First-principles data

Task: estimate the r²SCAN+D3(BJ)-ATM result for orthorhombic CsKGaCl₅ [Imm2, #44].
Answer: formation energy -1.88 eV per atom

Q: What does HSE06 give for MgZnS2 [R-3m]?
A: The formation energy is -0.96 eV per atom.

Q: What does vdW-DF3-opt1 give for KAlTe2 [C2/c] (remark: doubtful: it includes the strain energy of another functional's geometry)?
A: The formation energy is -0.78 eV per atom.

Q: What does MS2 give for Zn3SeTe2 [Imm2] (remark: doubtful: it includes the strain energy of another functional's geometry)?
A: The formation energy is -0.47 eV per atom.

Task: estimate the MACE-MPA-0 (machine-learned potential) result for triclinic Rb₂SeSO₅ [P1, #1].
Answer: formation energy -1.55 eV per atom

Q: What does PBEsol give for monoclinic BaSr₃Au₂O₄I₂ [Cm, #8]?
A: The formation energy is -1.97 eV per atom.

Q: What does PBEsol give for orthorhombic Ra₃SrO₄ [Cmmm, #65]?
A: The formation energy is -2.43 eV per atom.

Task: estimate the HSE06 result for Mn2CoGa [F-43m] (remark: doubtful: the run may have ended in a false, metastable or unconverged electronic or spin state).
Answer: formation energy -0.03 eV per atom

Q: What does r2SCAN give for trigonal Sn₂CrMoS₈ [P3m1, #156] (remark: not the ground state; doubtful: it includes the strain energy of another functional's geometry)?
A: The formation energy is -0.40 eV per atom.

Experiment gives TaAl (phase not stated) a formation enthalpy of -19.2 kcal/mol (298 K).
Task: estimate the PBEsol result for tetragonal TaAl [I4₁/amd, #141].
Answer: formation energy -0.17 eV per atom

Task: estimate the rVV10 result for Zr3Se2Te4 [P-3m1].
Answer: formation energy -0.99 eV per atom

Task: estimate the HSE06 result for ScIn4N5 [I4/m].
Answer: formation energy -0.17 eV per atom

Q: What does PBEsol give for tetragonal HfZrRu₂Sb₂ [P4̄m2, #115]?
A: The formation energy is -0.54 eV per atom.

Q: What does vdW-DF2 give for hexagonal TiTe [P6̄m2, #187]?
A: The formation energy is -0.40 eV per atom.

Q: What does PBEsol give for monoclinic Ba₃In₂P₄ [C2/c, #15]?
A: The formation energy is -0.84 eV per atom.

Q: What does r²SCAN+rVV10 give for Sn2BiSbSe5 [R3m]?
A: The formation energy is -0.37 eV per atom.

Task: estimate the PBEsol result for rhombohedral Al₅PBi₂Sb₂ [R3m, #160].
Answer: formation energy -0.06 eV per atom

Q: What does PET-OMat-S (machine-learned potential) give for tetragonal Ni₂Ag₂Zn [I4/mmm, #139]?
A: The formation energy is 0.00 eV per atom.

Q: What does OFR2 give for Zr2AuCu [P4/mmm]?
A: The formation energy is -0.30 eV per atom.

Task: estimate the mBEEF result for tetragonal Ti₄RhPd [P4/mmm, #123].
Answer: formation energy -0.61 eV per atom

Task: estimate the MACE-MPA-0 (machine-learned potential) result for cubic AlPd₂Cu [Fm3̄m, #225].
Answer: formation energy -0.63 eV per atom

Task: estimate the r2SCAN result for rhombohedral Sc₂In₂AlN₅ [R3m, #160].
Answer: formation energy -1.04 eV per atom

Q: What does SCAN give for orthorhombic Cs₂TiSe₃ [Cmcm, #63] (remark: doubtful: it includes the strain energy of another functional's geometry)?
A: The formation energy is -1.48 eV per atom.

Q: What does LDA give for tetragonal CsLiCdSe₂ [I4̄m2, #119] (remark: doubtful: it includes the strain energy of another functional's geometry)?
A: The formation energy is -1.06 eV per atom.